{"compound": "fluorinated m-HfO2(001) with 7.6 bridging F/nm²", "system": "surface Hf atom (bonded to 4 O and 2 F, and to O of the adsorbate; 1.1 Å below the adsorbate-free surface's top heavy atom) beside intact adsorbed N2O, surface coverage 0.95 nm⁻²", "method": "PBEsol ΔSCF on r2SCAN+rVV10 geometries", "remark": "its lab check passed, but had no case like this; one of several forms of this termination; the surface is metastable, as it has a lower form; less sure for a transition metal in a compound", "Hf 4f7/2 core-level shift with respect to the substrate line [eV]": 0.20}